DFT results

Compound & Symmetry & Method & Cell volume per atom [Å³/atom] \\
\hline
BaO & P63/mmc & M06-SX & 25.3 \\